| Compound | Case | Functional | Remark | Energy change on adsorption of the intact molecule (negative if bound) [eV] |
|---|---|---|---|---|
| bare tungsten(110) | Mo(CO)6 adsorbed on a full inhibitor layer of benzaldehyde (bound by benzaldehyde → C7H5O* + ½ H2; 2.0 per nm²), less one molecule per cell,, 1.48 nm² surface unit cell | rev-vdW-DF2//r²SCAN+rVV10 | not checked against measurements; the adsorbed molecule has taken so much charge that it has all but reacted | -4.74 |